DFT results

crystal	symmetry	case	theory	remark	result
AgInTi	-	(11-20) slab, ≈9 Å thick, Ag → Hg substitution at the outermost Ag sites	r²SCAN	-	electronic DOS in a window of about ±0.2 eV centered on the Fermi energy 0.834 states/eV per atom
CsPS3	Immm	substitutional As impurity at the S site (5-fold site), sublattice concentration 1/18	HSE	-	unit-cell edge length a 7.322 angstrom; b-axis lattice constant 9.524 angstrom; length of lattice vector c 9.665 angstrom; average distance from the dopant site to its nearest neighbor 2.192 angstrom; ΔV_atom/V_atom 1.300 %
AgNi4PdSn8	C2/m	-	r²SCAN+rVV10	-	atomic volume 19 Å³ per atom
Pb6S5Se	Pmmm	substitutional As impurity at the S site (site 3 of 3), sublattice concentration 1/10	r²SCAN+rVV10	-	substitution energy E_sub 1.9 eV
(101) Ir4NiY5 surface	P4/mmm	film 9.8 angstroms in thickness	GGA-PBEsol	-	electronic DOS in a window of about ±0.2 eV centered on the Fermi energy 0.660 states/eV per atom
Cu3MgO4	Pm-3m	-	r²SCAN	-	ρ 6.291 g/cm3; mean nearest-neighbour distance 2.096 angstrom; unit-cell edge length a 4.191 angstrom; mean bond length at the Mg site for 6-fold coordination 2.096 angstrom; mean bond length at the Cu site for 6-fold coordination 2.096 angstrom
(11-20) CCrNNb surface	R3m	film 4.6 angstroms in thickness	HSE	doubtful: it includes the strain energy of another functional's geometry	surface formation energy 3.6 J/m^2
Ga2Te5	I4/m	substitutional Mo impurity at the Ga site, sublattice concentration 1/8	PBEsol+SOC	-	net spin magnetic moment per cell 1.018 μB; maximum site-projected spin moment 0.721 μB; maximum on-site orbital magnetic moment (absolute value) 0.047 μB